Simulation summary

compound & case & method & remark & average low-frequency dielectric constant at constant strain & smallest principal value of ε$_r$^S (static) & second-largest principal static permittivity at constant strain & ε$_{max}$^S (static, largest principal value) \\
\hline
tetragonal (P42/nmc) HfO2 with La on 12.5% of the cation sites, Ti on 6.25% of the cation sites and compensating vacancies on 3.12% of the O sites & stress-free, one quasi-random Hf26La4Ti2O62 cell & HSE06 & the same calculation in r2SCAN+rVV10 missed its lab check; the tetragonal cell is distorted, and is tetragonal only on average & 25.0 & 22.6 & 25.9 & 26.4 \\